Computed values

Q: What does RPBE + harmonic transition-state theory on rescaled rev-vdW-DF2 geometries and vibrations give for diffusion of subsurface F toward the Mo(111) surface (least strongly bound atom of the F adlayer (5.8 nm⁻², 3 per cell), from its lowest-energy site within 2.15 Å below the surface to its lowest-energy adsorption site, other adatoms remaining on the surface) (remark: not checked against measurements; a lower route may have been missed)?
A: The log10 of the rate constant in s⁻¹ (200 °C) is 10.5, the log10 of the rate constant in s⁻¹ (300 °C) is 10.9 and the log10 of the rate constant in s⁻¹ (400 °C) is 11.2.

Task: estimate the transition-state theory on r2SCAN+rVV10 result for the reaction Se-Se + CH3OH → Se-OCH3 + H-Se of one molecule with one Se-Se bond in amorphous phase of GeSe2 (one 2.35 Å bond taken as representative, with the attacked Se bonded to 1 Se and 1 Ge and the leaving Se bonded to 1 Se and 1 Ge at an angle of 97° to the bond) (remark: not checked against measurements; a learned potential made the glass; may be several orders of magnitude too high; no tunnelling or back reaction).
Answer: log10 of the rate constant in s⁻¹ (once the molecule is beside the bond, 25 °C) -29.1

Task: estimate the BEEF-vdW + harmonic transition-state theory on rescaled rev-vdW-DF2 geometries and vibrations result for inward transport of H at the Si-terminated RhSi(011) surface (MnP structure type) (axes b < a < c, the most weakly bound atom of an adsorbed layer of 10.1 H atoms/nm² (8 per cell), with the others left on the surface, from its most stable site on the surface to that up to 2.15 Å deep, no tunneling) (remark: not checked against measurements).
Answer: log10 of the rate constant in s⁻¹ (200 °C) 2.0, log10 of the rate constant in s⁻¹ (300 °C) 3.8 and log10 of the rate constant in s⁻¹ (400 °C) 5.2

Task: estimate the RPBE + harmonic transition-state theory on rescaled rev-vdW-DF2 geometries and vibrations result for inward hopping of P atoms at the stepped (211) facet of Rh (P coverage 1.4 nm⁻², inward, lowest-energy surface site → lowest-energy site at 2.15–4.3 Å depth) (remark: not checked against measurements; a lower route may have been missed).
Answer: log10 of the rate constant in s⁻¹ (200 °C) -26.0, log10 of the rate constant in s⁻¹ (300 °C) -19.3 and log10 of the rate constant in s⁻¹ (400 °C) -14.6

Task: estimate the transition-state theory on r2SCAN+rVV10 result for the reaction Nb-O + CH3OH → Nb-OCH3 + H-O of one molecule with one Nb-O bond in amorphous phase of Nb2O5 (single 2.05 Å bond picked for low TS energy, attacked Nb 6-fold coordinated by O, leaving O 2-fold coordinated by Nb, bond angle at that O 135°) (remark: not checked against measurements; a learned potential made the glass; may be several orders of magnitude too high; the search is unsure in glasses with a metal; the attacked bond doesn't fully break; no tunnelling or back reaction).
Answer: log10 of the rate constant in s⁻¹ (once the molecule is beside the bond, 25 °C) -3.3 and log10 of the rate per bond in s⁻¹ (in equilibrium with the gas at 1 bar, 25 °C) -3.3

Task: estimate the rev-vdW-DF2 + harmonic transition-state theory result for inward diffusion of O at the Al-terminated (110) surface of the γ phase of TiAl (indices of the four-atom cell, the most weakly bound atom of an adsorbed layer of 10.2 O atoms/nm² (7 per cell), with the others left on the surface, from its most stable site up to 2.15 Å deep to that 2.15 to 5 Å deep) (remark: not checked against measurements; metastable, as a structure with another adatom moved lies lower).
Answer: log10 of the rate constant in s⁻¹ (200 °C) -0.3, log10 of the rate constant in s⁻¹ (300 °C) 2.0 and log10 of the rate constant in s⁻¹ (400 °C) 3.6

Task: estimate the transition-state theory on r2SCAN+rVV10 result for the reaction Si-N + CH3OH → Si-OCH3 + H-N of one molecule with one Si-N bond in amorphous phase of Si2N2O (one bond picked for low TS energy, r = 1.73 Å, attacked Si coordination: 1 O + 3 N, leaving N coordination: 3 Si (93°, 156° to the bond)) (remark: not checked against measurements; a learned potential made the glass; other bonds change too; may be several orders of magnitude too high; includes the molecule's move from another atom, where it may react more easily; the attacked bond doesn't fully break; a higher saddle may lie on the way; no tunnelling or back reaction).
Answer: log10 of the rate constant in s⁻¹ (once the molecule is beside the bond, 25 °C) -2.6

Q: What does r2SCAN+rVV10 + harmonic transition-state theory on rescaled rev-vdW-DF2 geometries and vibrations give for N diffusion from a deeper to a shallower site at Si/Ti-terminated TiSi(210) (axes b < c < a, the most weakly bound atom of an adsorbed layer of 5.1 N atoms/nm² (5 per cell), with the others left on the surface, from its most stable site 2.15 to 4.3 Å deep to that up to 2.15 Å deep) (remark: not checked against measurements)?
A: The log10 of the rate constant in s⁻¹ (200 °C) is 1.2, the log10 of the rate constant in s⁻¹ (300 °C) is 3.2 and the log10 of the rate constant in s⁻¹ (400 °C) is 4.7.

Q: What does transition-state theory on r2SCAN+rVV10 give for the reaction Si-O + H2 → Si-H + H-O of one molecule with one Si-O bond in amorphous phase of ZrSiO4 (site selected as typical, Si–O distance 1.64 Å, first shell of 4 O for the attacked Si and 2 Si for the leaving O, Si–O–Si = 120°) (remark: not checked against measurements; a learned potential made the glass; other bonds change too; the search is unsure in glasses with a metal; the highest of 2 saddles; no tunnelling or back reaction)?
A: The log10 of the rate constant in s⁻¹ (once the molecule is beside the bond, 400 °C) is -6.5, the log10 of the rate per bond in s⁻¹ (in equilibrium with the gas at 1 bar, 400 °C) is -12.2, the log10 of the rate constant in s⁻¹ (once the molecule is beside the bond, 900 °C) is 0.9 and the log10 of the rate per bond in s⁻¹ (in equilibrium with the gas at 1 bar, 900 °C) is -4.2.

Q: What does transition-state theory on r2SCAN+rVV10 give for the reaction Hf-O + CH3OH → Hf-OCH3 + H-O of one molecule with one Hf-O bond in amorphous HfSiO4 (at one 2.19 Å bond picked as typical, with the attacked Hf bonded to 7 O, and the leaving O to 1 Si and 2 Hf at angles of 87° and 136° to the bond) (remark: not checked against measurements; a learned potential made the glass; other bonds change too; may be several orders of magnitude too high; the search is unsure in glasses with a metal; includes the molecule's move from another atom, where it may react more easily; the attacked bond doesn't fully break; no tunnelling or back reaction)?
A: The log10 of the rate constant in s⁻¹ (once the molecule is beside the bond, 25 °C) is -36.0.

Task: estimate the BEEF-vdW + harmonic transition-state theory on rescaled rev-vdW-DF2 geometries and vibrations result for inward diffusion of O at the Sc-terminated ScSi(010) surface (axes c < a < b, 1.7 O atoms/nm², from its most stable site on the surface to that up to 2.15 Å deep) (remark: not checked against measurements; run without spin, though it may be magnetic).
Answer: log10 of the rate constant in s⁻¹ (200 °C) -13.2, log10 of the rate constant in s⁻¹ (300 °C) -8.7 and log10 of the rate constant in s⁻¹ (400 °C) -5.6

Task: estimate the transition-state theory on r2SCAN+rVV10 result for the reaction Si-CH3 + CH3OH → Si-OCH3 + CH4 of one molecule with one Si-CH3 bond in hydrogenated amorphous silicon carbide (SiC:H) with 42% H (modelled as Si40C44H60) (at one 1.85 Å bond picked for a low transition state, with the attacked Si bonded to 4 C, and the leaving C to 3 H and 1 Si at angles of 105°, 111° and 116° to the bond) (remark: not checked against measurements; the glass is a bond-switching model; may be several orders of magnitude too high; no tunnelling or back reaction).
Answer: log10 of the rate constant in s⁻¹ (once the molecule is beside the bond, 25 °C) -10.2 and log10 of the rate per bond in s⁻¹ (in equilibrium with the gas at 1 bar, 25 °C) -22.3

Q: What does RPBE + harmonic transition-state theory on rescaled rev-vdW-DF2 geometries and vibrations give for migration of the S atom from a deeper site toward the Si-terminated (011) surface of PtSi (axes b < a < c, 1.3 S atoms/nm², from its most stable site up to 2.37 Å deep to that on the surface) (remark: not checked against measurements; a host atom moved far off its site; metastable, as a structure with a displaced host atom lies lower; the saddle leads to a state with a displaced host atom)?
A: The log10 of the rate constant in s⁻¹ (200 °C) is 12.3, the log10 of the rate constant in s⁻¹ (300 °C) is 12.4 and the log10 of the rate constant in s⁻¹ (400 °C) is 12.5.

Q: What does rev-vdW-DF2 + harmonic transition-state theory give for Cl penetration into RhAl(110) (Al/Rh termination) (Cl coverage 1.3 nm⁻², inward, lowest-energy surface site → lowest-energy site at 2.15–4.3 Å depth) (remark: not checked against measurements; the saddle leads to a state with a displaced host atom)?
A: The log10 of the rate constant in s⁻¹ (200 °C) is -74.3, the log10 of the rate constant in s⁻¹ (300 °C) is -59.2 and the log10 of the rate constant in s⁻¹ (400 °C) is -48.7.

Task: estimate the rev-vdW-DF2 + harmonic transition-state theory result for migration of the F atom from a deeper site toward the Si-terminated (021) surface of ZrSi2 (axes c < a < b, 1.6 F atoms/nm², from the most stable site within 2.58 Å below the surface to the most stable surface site) (remark: not checked against measurements).
Answer: log10 of the rate constant in s⁻¹ (200 °C) 8.4, log10 of the rate constant in s⁻¹ (300 °C) 9.2 and log10 of the rate constant in s⁻¹ (400 °C) 9.7

Q: What does BEEF-vdW + harmonic transition-state theory on rescaled rev-vdW-DF2 geometries and vibrations give for outward diffusion of C at the N-terminated ε-TaN(10-11) surface (1.2 C atoms/nm², from its most stable site up to 2.15 Å deep to that on the surface) (remark: not checked against measurements; a host atom moved far off its site; metastable, as a structure with a displaced host atom lies lower; rough, as the saddle is mainly a motion of other atoms)?
A: The log10 of the rate constant in s⁻¹ (200 °C) is 0.8, the log10 of the rate constant in s⁻¹ (300 °C) is 2.9 and the log10 of the rate constant in s⁻¹ (400 °C) is 4.4.

Task: estimate the BEEF-vdW + harmonic transition-state theory on rescaled rev-vdW-DF2 geometries and vibrations result for diffusion of subsurface P toward the Pd(111) surface (from the preferred subsurface site in the top 2.15 Å to the preferred adsorption site, at 1.7 P atoms per nm²) (remark: not checked against measurements).
Answer: log10 of the rate constant in s⁻¹ (200 °C) -0.9, log10 of the rate constant in s⁻¹ (300 °C) 1.6 and log10 of the rate constant in s⁻¹ (400 °C) 3.3

Q: What does r2SCAN+rVV10 + harmonic transition-state theory on rescaled rev-vdW-DF2 geometries and vibrations give for F diffusion into the Si-terminated IrSi(011) surface (axes b < a < c, the most weakly bound atom of an adsorbed layer of 5.1 F atoms/nm² (4 per cell), with the others left on the surface, from its most stable site on the surface to that up to 2.15 Å deep) (remark: not checked against measurements; a lower route may have been missed)?
A: The log10 of the rate constant in s⁻¹ (200 °C) is -48.2, the log10 of the rate constant in s⁻¹ (300 °C) is -37.7 and the log10 of the rate constant in s⁻¹ (400 °C) is -30.3.

Q: What does r2SCAN+rVV10 + harmonic transition-state theory on rescaled rev-vdW-DF2 geometries and vibrations give for inward diffusion of N at the Cu(100) surface (the most weakly bound atom of an adsorbed layer of 5.1 N atoms/nm² (3 per cell), with the others left on the surface, from its most stable site on the surface to that up to 2.15 Å deep) (remark: not checked against measurements; metastable, as a structure with two adatoms bonded lies lower)?
A: The log10 of the rate constant in s⁻¹ (200 °C) is -2.7, the log10 of the rate constant in s⁻¹ (300 °C) is 0.0 and the log10 of the rate constant in s⁻¹ (400 °C) is 1.9.

Q: What does RPBE + harmonic transition-state theory on rescaled rev-vdW-DF2 geometries and vibrations give for B diffusing inward at the Si-terminated hexagonal MoSi2(10-11) surface (1.4 B atoms per nm², from the lowest-energy adsorption site to the lowest-energy subsurface site at depth ≤ 2.15 Å) (remark: not checked against measurements)?
A: The log10 of the rate constant in s⁻¹ (200 °C) is 0.3, the log10 of the rate constant in s⁻¹ (300 °C) is 2.5 and the log10 of the rate constant in s⁻¹ (400 °C) is 4.1.

Q: What does rev-vdW-DF2 + harmonic transition-state theory give for migration of the N atom from a deeper site toward the Si-terminated (10-12) surface of TaSi2 (least strongly bound atom of the N adlayer (4.9 nm⁻², 5 per cell), from its lowest-energy site within 2.15 Å below the surface to its lowest-energy adsorption site, other adatoms remaining on the surface) (remark: not checked against measurements)?
A: The log10 of the rate constant in s⁻¹ (200 °C) is 8.0, the log10 of the rate constant in s⁻¹ (300 °C) is 8.9 and the log10 of the rate constant in s⁻¹ (400 °C) is 9.5.

Q: What does r2SCAN+rVV10 + harmonic transition-state theory on rescaled rev-vdW-DF2 geometries and vibrations give for migration of the F atom from a deeper site toward the Al-terminated (100) surface of NiAl (from the preferred subsurface site in the top 2.15 Å to the preferred adsorption site, at 1.5 F atoms per nm²) (remark: not checked against measurements)?
A: The log10 of the rate constant in s⁻¹ (200 °C) is 6.2, the log10 of the rate constant in s⁻¹ (300 °C) is 7.4 and the log10 of the rate constant in s⁻¹ (400 °C) is 8.2.

Task: estimate the RPBE + harmonic transition-state theory on rescaled rev-vdW-DF2 geometries and vibrations result for diffusion of subsurface H toward the Pt(111) surface (10.6 atoms of H per nm² adsorbed (5 per cell), weakest-bound atom's move from its most favourable site 2.15–4.3 Å below the surface to its most favourable site at most 2.15 Å below, the others remaining on the surface, no tunnelling contribution) (remark: not checked against measurements).
Answer: log10 of the rate constant in s⁻¹ (200 °C) 12.3, log10 of the rate constant in s⁻¹ (300 °C) 12.5 and log10 of the rate constant in s⁻¹ (400 °C) 12.6

Q: What does r2SCAN+rVV10 + harmonic transition-state theory on rescaled rev-vdW-DF2 geometries and vibrations give for migration of atomic boron out toward the Al-terminated (001) face of θ-phase CuAl2 (1.4 B/nm², most stable site at 2.15–5 Å depth → most stable site at depth ≤ 2.15 Å) (remark: not checked against measurements)?
A: The log10 of the rate constant in s⁻¹ (200 °C) is 6.0, the log10 of the rate constant in s⁻¹ (300 °C) is 7.2 and the log10 of the rate constant in s⁻¹ (400 °C) is 8.1.

Task: estimate the r2SCAN+rVV10 + harmonic transition-state theory on rescaled rev-vdW-DF2 geometries and vibrations result for outward diffusion of N at the Si/Ti-terminated Ti5Si3(0001) surface (the most weakly bound atom of an adsorbed layer of 10.4 N atoms/nm² (5 per cell), with the others left on the surface, from its most stable site up to 2.15 Å deep to that on the surface) (remark: not checked against measurements; the slab may have a lower magnetic state; metastable, as a structure with one of the layer's atoms under the surface lies lower; the highest saddle may be that of a move along the surface; rough, as the saddle is mainly a motion of other atoms).
Answer: log10 of the rate constant in s⁻¹ (200 °C) -23.2, log10 of the rate constant in s⁻¹ (300 °C) -16.9 and log10 of the rate constant in s⁻¹ (400 °C) -12.4

Q: What does RPBE + harmonic transition-state theory on rescaled rev-vdW-DF2 geometries and vibrations give for O diffusion into the W(100) surface (1.2 O nm⁻², initial state: lowest-energy site ≤ 2.15 Å deep, final state: lowest-energy site 2.15–4.3 Å deep) (remark: the same calculation in rev-vdW-DF2 missed its lab check)?
A: The log10 of the rate constant in s⁻¹ (200 °C) is 7.3, the log10 of the rate constant in s⁻¹ (300 °C) is 8.2 and the log10 of the rate constant in s⁻¹ (400 °C) is 8.8.

Task: estimate the r2SCAN+rVV10 + harmonic transition-state theory on rescaled rev-vdW-DF2 geometries and vibrations result for Cl penetration into RuAl(110) (Al/Ru termination) (Cl coverage 1.3 nm⁻², inward, lowest-energy surface site → lowest-energy site at 2.15–4.3 Å depth) (remark: not checked against measurements; the slab may have a lower magnetic state; the saddle leads to a state with a displaced host atom).
Answer: log10 of the rate constant in s⁻¹ (200 °C) -65.1, log10 of the rate constant in s⁻¹ (300 °C) -51.7 and log10 of the rate constant in s⁻¹ (400 °C) -42.2

Q: What does transition-state theory on r2SCAN+rVV10 give for the reaction Si-N + H2S → Si-SH + H-N of one molecule with one Si-N bond in amorphous SiOCN with 11% H (modelled as Si40O40N18C10H14) (at one 1.74 Å bond picked as typical, with the attacked Si bonded to 2 O and 2 N, and the leaving N to 3 Si at angles of 107° and 124° to the bond) (remark: not checked against measurements; the glass is a bond-switching model; may be several orders of magnitude too high; rough, as the saddle's unstable mode wasn't resolved; no tunnelling or back reaction)?
A: The log10 of the rate constant in s⁻¹ (once the molecule is beside the bond, 25 °C) is -35.9 and the log10 of the rate per bond in s⁻¹ (in equilibrium with the gas at 1 bar, 25 °C) is -35.9.

Task: estimate the rev-vdW-DF2 + harmonic transition-state theory result for outward diffusion of F at the Nb(110) surface (1.6 F atoms/nm², from its most stable site up to 2.15 Å deep to that on the surface) (remark: not checked against measurements).
Answer: log10 of the rate constant in s⁻¹ (200 °C) 10.2, log10 of the rate constant in s⁻¹ (300 °C) 10.6 and log10 of the rate constant in s⁻¹ (400 °C) 10.9

Task: estimate the transition-state theory on CCSD(T)//PBE0-D3(BJ) with Lindemann falloff result for the gas-phase reaction Nb((CH3)3CN)(N(CH3)2)3 → NbH((CH3)3CN)(N(CH3)2)2 + CH3NCH2 (remark: the same calculation in ωB97M-V missed its lab check on main-group rates; the saddle lies below the separated products).
Answer: log10 of the rate constant in s⁻¹ (300 °C, in 100 Pa of N2) -2.8

Task: estimate the transition-state theory on r2SCAN+rVV10 result for the reaction Si-O + NH3 → Si-NH2 + H-O of one molecule with one Si-O bond in amorphous TiSi2O6 (at one 1.64 Å bond picked for a low transition state, with the attacked Si bonded to 4 O, and the leaving O to 1 Si and 1 Ti at an angle of 140° to the bond) (remark: not checked against measurements; a learned potential made the glass; other bonds change too; may be several orders of magnitude too high; the search is unsure in glasses with a metal; includes the molecule's move from another atom, where it may react more easily; rough, as the saddle's unstable mode wasn't resolved; no tunnelling or back reaction).
Answer: log10 of the rate constant in s⁻¹ (once the molecule is beside the bond, 25 °C) -5.5

Task: estimate the RPBE + harmonic transition-state theory on rescaled rev-vdW-DF2 geometries and vibrations result for outward diffusion of H at the Ru(10-10) surface (the most weakly bound atom of an adsorbed layer of 14.4 H atoms/nm² (10 per cell), with the others left on the surface, from its most stable site 2.15 to 4.3 Å deep to that up to 2.15 Å deep, no tunneling) (remark: not checked against measurements).
Answer: log10 of the rate constant in s⁻¹ (200 °C) 4.4, log10 of the rate constant in s⁻¹ (300 °C) 5.9 and log10 of the rate constant in s⁻¹ (400 °C) 7.0